HSE06 hybrid DFT predicts that a substitutional vanadium impurity in diamond cubic silicon (charge -1, spin 1, about Td symmetry, nucleus: Si with 4 Si at 2.35 to 2.36 Å, 5.95 Å from the atom with the most spin, mean of 12 alike) (remark: the isotropic part lacks core polarization) has a ²⁹Si isotropic hf coupling (Axx + Ayy + Azz)/3 of 2.46 MHz and an anisotropic ²⁹Si hyperfine constant b (A∥ = a + 2b) of 0.20 MHz. rev-vdW-DF2 predicts that Al(CH3)Br2* → Al(CH3)Br* + Br* on the Al-terminated Al3Ta(110) surface (remark: this method puts whole depositions too far uphill) has a reaction energy with each species adsorbed separately of 0.37 eV.